Calculated properties

amorphous Zn28Ga27In23Sn22 oxide; r2SCAN+rVV10 (remark: a learned potential made the glass); Cahill–Pohl κ_min at 300 K: 0.96 W/m-K; Cahill-Pohl minimum thermal conductivity at high temperature: 1.1 W/m-K; longitudinal sound velocity: 5.22 km/s; transverse elastic wave velocity: 2.65 km/s
amorphous Hf87Lu13 oxynitride with 31% N; r2SCAN+rVV10 (remark: a learned potential made the glass); Cahill–Pohl κ_min at 300 K: 0.88 W/m-K; Cahill-Pohl minimum thermal conductivity at high temperature: 0.98 W/m-K; longitudinal sound velocity: 4.72 km/s; transverse elastic wave velocity: 2.46 km/s
amorphous C70H30 at 2.425 g/cm³; r2SCAN+rVV10 (remark: a learned potential made the glass; the glass is under strong stress); Cahill–Pohl κ_min at 300 K: 2.0 W/m-K; Cahill-Pohl minimum thermal conductivity at high temperature: 4.8 W/m-K; longitudinal sound velocity: 13.2 km/s; transverse elastic wave velocity: 7.73 km/s
amorphous As20S40Se40; r2SCAN+rVV10 (remark: a learned potential made the glass; its conductivities tend to be high); Cahill–Pohl κ_min at 300 K: 0.27 W/m-K; Cahill-Pohl minimum thermal conductivity at high temperature: 0.27 W/m-K; longitudinal sound velocity: 2.20 km/s; transverse elastic wave velocity: 1.16 km/s
zirconium silicon oxide glass (Zr0.59Si0.41O2); r2SCAN+rVV10 (remark: a learned potential made the glass); Cahill–Pohl κ_min at 300 K: 1.0 W/m-K; Cahill-Pohl minimum thermal conductivity at high temperature: 1.2 W/m-K; longitudinal sound velocity: 5.50 km/s; transverse elastic wave velocity: 3.08 km/s
Ge–Se–S glass (6 at.% Ge, 37 at.% Se and 57 at.% S); r2SCAN+rVV10 (remark: a learned potential made the glass; its conductivities tend to be high); Cahill–Pohl κ_min at 300 K: 0.26 W/m-K; Cahill-Pohl minimum thermal conductivity at high temperature: 0.26 W/m-K; longitudinal sound velocity: 2.17 km/s; transverse elastic wave velocity: 1.13 km/s
amorphous Ta61Ti39 oxide; r2SCAN+rVV10 (remark: a learned potential made the glass); Cahill–Pohl κ_min at 300 K: 0.88 W/m-K; Cahill-Pohl minimum thermal conductivity at high temperature: 0.96 W/m-K; longitudinal sound velocity: 4.61 km/s; transverse elastic wave velocity: 2.47 km/s
ITO glass (In:Sn = 75:25); r2SCAN+rVV10 (remark: a learned potential made the glass); Cahill–Pohl κ_min at 300 K: 0.88 W/m-K; Cahill-Pohl minimum thermal conductivity at high temperature: 0.97 W/m-K; longitudinal sound velocity: 4.84 km/s; transverse elastic wave velocity: 2.45 km/s